Calculated properties

* Fe₄YGe₂, film, in (100) orientation,, about 7 Å thick: DFT-PBEsol mean density of states in a window of roughly ±0.2 eV centred on E_F 0.944 states/eV per atom, near-E_F spin polarization -16.59 %, maximum local spin moment 1.963 Bohr magnetons
* NiCoZr₂Ge₂ in #26: DFT (LDA) mean density of states in a window of roughly ±0.4 eV centred on E_F 0.692 states/eV per atom
* NbWMo2C2 in P21, neutral Mo vacancy (site 1 of 2), 24-atom cell: r²SCAN+rVV10 mean density of states in a window of roughly ±0.4 eV centred on E_F 0.458 states/eV per atom
* Ag₂Ba₂Se₃ in #2, neutral vacancy on the Ag sublattice (VAg) (site 2 of 2), 28-atom cell: optB88-vdW theoretical maximum gap around the Fermi energy 1.361 eV, theoretical HOMO-LUMO gap 0.000 eV